Computed values

- rock-salt magnesium monoxide: r²SCAN0 calculated largest spacing between adjacent energy levels near the Fermi level 7.819 eV, calculated electronic gap between occupied and empty levels 7.819 eV [experimental value: band gap = 7.7 eV (approximate)]